Compound	Symmetry	Theory	Result
calcium rhodium ruthenium oxide (CaRhRuO6)	No. 163	r2SCAN meta-GGA	ruthenium electric field gradient (V_zz) 1.08 ×10²¹ V/m²; η of the EFG at Ru 0.00; absolute value of eQV_zz/h at the ruthenium nucleus 12.1 MHz; Ru NQR frequency ν_NQR (highest line) 3.62 MHz; oxygen electric field gradient (V_zz) -5.38 ×10²¹ V/m²; η of the EFG at O 0.70
zirconium cobalt germanide (Zr3CoGe2)	No. 62	r2SCAN meta-GGA	cobalt electric field gradient (V_zz) 4.04 ×10²¹ V/m²; η of the EFG at Co 0.71; absolute value of eQV_zz/h at the cobalt nucleus 41.0 MHz; Co NQR frequency ν_NQR (highest line) 8.32 MHz
strontium platinum rhodium nitride (Sr2PtRhN2)	No. 47	r2SCAN meta-GGA	strontium electric field gradient (V_zz) -4.20 ×10²¹ V/m²; η of the EFG at Sr 0.00; absolute value of eQV_zz/h at the strontium nucleus 31.0 MHz; Sr NQR frequency ν_NQR (highest line) 5.17 MHz; rhodium electric field gradient (V_zz) -14.6 ×10²¹ V/m²; η of the EFG at Rh 0.13
magnesium iron ruthenium carbide (MgFe2RuC)	No. 123	r2SCAN meta-GGA	ruthenium electric field gradient (V_zz) -9.98 ×10²¹ V/m²; η of the EFG at Ru 0.29; absolute value of eQV_zz/h at the ruthenium nucleus 111 MHz; Ru NQR frequency ν_NQR (highest line) 32.8 MHz; carbon electric field gradient (V_zz) -0.30 ×10²¹ V/m²; η of the EFG at C 0.31
gallium zirconium telluride (GaZr2Te4)	No. 12	r2SCAN+rVV10	gallium electric field gradient (V_zz) -0.73 ×10²¹ V/m²; η of the EFG at Ga 0.18; absolute value of eQV_zz/h at the gallium nucleus 3.01 MHz; Ga NQR frequency ν_NQR (highest line) 1.51 MHz; zirconium electric field gradient (V_zz) -4.01 ×10²¹ V/m²; η of the EFG at Zr 0.01
intermetallic Y2Co2Sn	No. 65	r2SCAN meta-GGA	tin electric field gradient (V_zz) -12.9 ×10²¹ V/m²; η of the EFG at Sn 0.38
La2CoGaBi	P4/mmm	r2SCAN+rVV10	lanthanum electric field gradient (V_zz) 13.0 ×10²¹ V/m²; η of the EFG at La 0.64; absolute value of eQV_zz/h at the lanthanum nucleus 64.6 MHz; La NQR frequency ν_NQR (highest line) 13.3 MHz; cobalt electric field gradient (V_zz) -14.3 ×10²¹ V/m²; η of the EFG at Co 0.00
silver nickel vanadium sulfide (Ag2NiVS4)	No. 111	r2SCAN meta-GGA	silver electric field gradient (V_zz) -5.80 ×10²¹ V/m²; η of the EFG at Ag 0.80; nickel electric field gradient (V_zz) -14.4 ×10²¹ V/m²; η of the EFG at Ni 0.32; absolute value of eQV_zz/h at the nickel nucleus 56.5 MHz; Ni NQR frequency ν_NQR (highest line) 28.7 MHz
LaRhIrSnP	P4/nmm	r2SCAN meta-GGA	tin electric field gradient (V_zz) -3.57 ×10²¹ V/m²; η of the EFG at Sn 0.00; phosphorus electric field gradient (V_zz) -2.96 ×10²¹ V/m²; η of the EFG at P 0.00
scandium cobalt gallium silicide (Sc2Co5GaSi2)	No. 127	r2SCAN meta-GGA	scandium electric field gradient (V_zz) 2.84 ×10²¹ V/m²; η of the EFG at Sc 0.55; absolute value of eQV_zz/h at the scandium nucleus 15.1 MHz; Sc NQR frequency ν_NQR (highest line) 3.13 MHz; gallium electric field gradient (V_zz) 2.25 ×10²¹ V/m²; η of the EFG at Ga 0.00
Cr2SeS2	No. 71	r2SCAN meta-GGA	chromium electric field gradient (V_zz) -1.01 ×10²¹ V/m²; η of the EFG at Cr 0.91; absolute value of eQV_zz/h at the chromium nucleus 3.67 MHz; Cr NQR frequency ν_NQR (highest line) 2.08 MHz; selenium electric field gradient (V_zz) -18.5 ×10²¹ V/m²; η of the EFG at Se 0.17
Ag2SbCl8	No. 12	r2SCAN+rVV10	silver electric field gradient (V_zz) -6.11 ×10²¹ V/m²; η of the EFG at Ag 0.87; antimony electric field gradient (V_zz) -2.53 ×10²¹ V/m²; η of the EFG at Sb 0.80; absolute value of eQV_zz/h at the antimony nucleus 33.2 MHz; Sb NQR frequency ν_NQR (highest line) 9.07 MHz
sodium lanthanum scandium selenide (Na3La2ScSe6)	No. 12	r2SCAN+rVV10	lanthanum electric field gradient (V_zz) 4.16 ×10²¹ V/m²; η of the EFG at La 0.12; absolute value of eQV_zz/h at the lanthanum nucleus 20.7 MHz; La NQR frequency ν_NQR (highest line) 4.43 MHz; scandium electric field gradient (V_zz) -0.43 ×10²¹ V/m²; η of the EFG at Sc 0.36
Ba3As2	P-3m1	r2SCAN+rVV10	arsenic electric field gradient (V_zz) 0.23 ×10²¹ V/m²; η of the EFG at As 0.00; absolute value of eQV_zz/h at the arsenic nucleus 1.76 MHz; As NQR frequency ν_NQR (highest line) 0.880 MHz
thiospinel MnSc2S4	-	r2SCAN meta-GGA	manganese electric field gradient (V_zz) 0.006 ×10²¹ V/m²; η of the EFG at Mn 0.70; absolute value of eQV_zz/h at the manganese nucleus 0.044 MHz; Mn NQR frequency ν_NQR (highest line) 0.012 MHz; scandium electric field gradient (V_zz) 0.155 ×10²¹ V/m²; η of the EFG at Sc 0.02
K2Mg(CO3)2	No. 166	r2SCAN meta-GGA	potassium electric field gradient (V_zz) 2.11 ×10²¹ V/m²; η of the EFG at K 0.00; absolute value of eQV_zz/h at the potassium nucleus 3.07 MHz; K NQR frequency ν_NQR (highest line) 1.53 MHz; magnesium electric field gradient (V_zz) 0.55 ×10²¹ V/m²; η of the EFG at Mg 0.00
Zr2NbGa	P4/mmm	r2SCAN meta-GGA	zirconium electric field gradient (V_zz) 2.85 ×10²¹ V/m²; η of the EFG at Zr 0.29; absolute value of eQV_zz/h at the zirconium nucleus 12.1 MHz; Zr NQR frequency ν_NQR (highest line) 3.58 MHz; niobium electric field gradient (V_zz) -2.71 ×10²¹ V/m²; η of the EFG at Nb 0.08
PbV2(P2O7)2	No. 2	r2SCAN+U	lead electric field gradient (V_zz) 24.4 ×10²¹ V/m²; η of the EFG at Pb 0.35
barium gold nitride (Ba6Au2N)	No. 14	r2SCAN meta-GGA	nitrogen electric field gradient (V_zz) 0.72 ×10²¹ V/m²; η of the EFG at N 0.88; absolute value of eQV_zz/h at the nitrogen nucleus 0.355 MHz; N NQR frequency ν_NQR (highest line) 0.344 MHz
francium lithium bromide (Fr2Li3Br5)	No. 12	r2SCAN+rVV10	francium electric field gradient (V_zz) 14.8 ×10²¹ V/m²; η of the EFG at Fr 0.93
AuSn4Te2Se	No. 10	r2SCAN+rVV10	selenium electric field gradient (V_zz) -3.24 ×10²¹ V/m²; η of the EFG at Se 0.27
intermetallic Y5Cu4In	No. 123	r2SCAN meta-GGA	indium electric field gradient (V_zz) -8.88 ×10²¹ V/m²; η of the EFG at In 0.00; absolute value of eQV_zz/h at the indium nucleus 166 MHz; In NQR frequency ν_NQR (highest line) 27.6 MHz
scandium zirconium phosphide (Sc2ZrP)	No. 63	r2SCAN meta-GGA	scandium electric field gradient (V_zz) 0.56 ×10²¹ V/m²; η of the EFG at Sc 0.96; absolute value of eQV_zz/h at the scandium nucleus 2.97 MHz; Sc NQR frequency ν_NQR (highest line) 0.574 MHz; zirconium electric field gradient (V_zz) -7.90 ×10²¹ V/m²; η of the EFG at Zr 0.38
RbAgBiBr6	C2	r2SCAN+rVV10	rubidium electric field gradient (V_zz) -0.62 ×10²¹ V/m²; η of the EFG at Rb 0.57; absolute value of eQV_zz/h at the rubidium nucleus 1.99 MHz; Rb NQR frequency ν_NQR (highest line) 1.05 MHz; silver electric field gradient (V_zz) -5.48 ×10²¹ V/m²; η of the EFG at Ag 0.06